At the HSE06 on r2SCAN geometries level, BP (space group F-43m) doped with C to 1.3×10²¹ cm⁻³ (3.12% substitution of B) (periodic neutral impurities, r2SCAN lattice of the undoped host, spin-orbit coupling neglected) (remark: this method missed its lab check) shows a calculated change in the band gap on doping (between the host-like band edges) of -0.068 eV.
According to HSE06, V_O with added S near the a-SiO2/a-InGaZnO4 interface (6.4 Å deep in a-InGaZnO4, measured from interface 1) (remark: one site in one model; the passivant doesn't stay bonded at the defect) has a net spin moment (charge state +6) of 0.00 μB, a length of the S atom's shortest bond, to O (charge state +6) of 1.525 Å and an intrinsic atomic orbital (IAO) charge of the S atom (charge state +6) of 1.74 e.
According to r2SCAN+rVV10 with HSE06 band edges, Ru in an interstitial position (Ru_i) in ordered AlSb0.5As0.5 (space group P-4m2, No. 115) (chemically ordered alloy) (remark: a lower state may be missing; such peaks were too low in GaN) has an emission peak if radiative (hole capture at charge 0) of 0.74 eV.
According to r²SCAN, a Hf atom (bonded to 5 O at 2.05 to 2.22 Å; 2.1 Å from the defect's centre; 2.8 Å into the monoclinic HfO2(001) from the electrode's outer plane) at an O vacancy (4.5 Å into the monoclinic HfO2(001) from the electrode's outer plane) in a stack of m-HfO2(001) with TiN(111) top and bottom electrodes (remark: one small model of the interface) has a Bader charge of Hf (ground state) of 2.03 e and a gain of electrons on the atom with a core hole (in the bands within about 1 eV of the Fermi level) of 0.56.
At the r²SCAN level, a N–N defect pair (N_C–N_C) in 4H-SiC (4H polytype, charge 0, on the C site with 4 Si at 1.89 Å and the C site with 4 Si at 1.88 to 1.90 Å, atom: Si with 2 C at 1.84 Å, 1 N at 1.86 Å and 3 Si at 2.40 to 2.58 Å, 1.9 Å from the defect) shows a Bader charge of Si (ground state) of 1.83 e and a change in the Bader charge of Si (from the perfect crystal) of -0.91 e.
According to PBE0-D3(BJ)//ωB97X-D3(BJ) (ωB97X-V for some structures), the product complex for the gas-phase ligand-exchange reaction MoH2Cl3 + AlH3 → MoH3Cl2 + AlH2Cl (S = 1/2) (remark: not checked against measurements) has an enthalpy at 298 K relative to the separated reactants of -199.8 kJ/mol.
According to PBEsol, the isolated In adatom on Au(111) at an A step (square microfacet) (remark: the same calculation in r2SCAN+rVV10 missed its lab check on metal adatoms) has an adsorption energy at the step's foot, from the free atom (negative if bound) of -3.613 eV.
According to LDA, layered hexagonal (held flat) AlN with Ca on 8.33% of the cation sites and Ti on 8.33% of the cation sites (clamped to the wurtzite phase's (0001) plane at +1% biaxial strain, one quasi-random Al40Ca4Ti4N48 cell) (remark: not checked against measurements) has an energy relative to the wurtzite film of 253.2 meV per formula unit.
At the PBEsol level, Mn at the coincidence interface of Ru(0001) with N-terminated WC-type TaN(0001) (one solute atom per 1.01 nm², matched at 16:13 surface cells, rotated by 13.9°, TaN strained by 2.2% and 2.2%) (remark: not checked against measurements; an idealized interface, with no sites tried inside the TaN) shows a segregation energy from a substitutional site in bulk Ru (negative if bound) (most stable site) of -0.66 eV.
According to r²SCAN, an In atom (bonded to 5 O; 3.18 Å from the defect) at an O vacancy holding one H (charge -1; as H on metal; the missing O was bonded to 4 In; nearest metals In at 1.7 Å, In at 1.9 Å, In at 2.6 Å, In at 2.6 Å and In at 4.0 Å) in amorphous oxide with a metal composition of In:Ga:Zn = 10:1:1 (remark: such values missed their lab check, which had only other elements; a learned potential made the glass; it may ionize in a larger cell; metals trap two of the electrons, and in HSE06 such forms are almost never as stable as charge +1) has a quadrupole coupling C_Q of ¹¹⁵In of -152 MHz and a field-gradient asymmetry η of 0.60.
According to r²SCAN, a Zn atom (bonded to 4 O; 2.64 Å from the defect) at interstitial H (charge -1; as a hydroxyl; nearest metals Zn at 2.4 Å, Zn at 2.4 Å, Zn at 2.5 Å, Zn at 2.6 Å and Zn at 2.6 Å) in amorphous InZnO_x (In/Zn = 1/5) (remark: not checked against measurements; a learned potential made the glass; it may ionize in a larger cell; metals trap two of the electrons, and in HSE06 such forms are almost never as stable as charge +1; includes a lasting rearrangement of the glass; without the cell's charged background, about 0.2 eV higher per unit of positive charge; with the core hole its sign may differ) has an initial-state Zn 1s binding-energy shift (relative to its element's mean in the defect-free film) of 0.04 eV and an initial-state Zn 1s binding-energy shift (relative to the same atom without the defect) of 0.35 eV.
At the HSE06 level, a substitutional Ru impurity at the Zn site (Ru_Zn) in zincite (ZnO) (total magnetization (μB): 1 for q = +3, 0 for q = +2) (remark: such barriers missed their lab check, and real ones can be far lower) shows a classical capture barrier from the configuration-coordinate curves (electron capture at charge +3) of 0.59 eV, a Marcus capture barrier (electron capture at charge +3) of 0.70 eV, a classical capture barrier from the configuration-coordinate curves (hole capture at charge +2) of 0.11 eV and a Marcus capture barrier (hole capture at charge +2) of 0.11 eV.